Computed values

compound & case & theory & remark & solute segregation energy to the lowest-energy site from a substitutional site in bulk Cu (negative if bound) [eV] \\
\hline
Sc at the Σ3 (111)[1-10] symmetric tilt grain boundary in fcc Cu & one solute atom per 0.66 nm² & RPBE & the same calculation in r2SCAN missed its lab check & 0.04 \\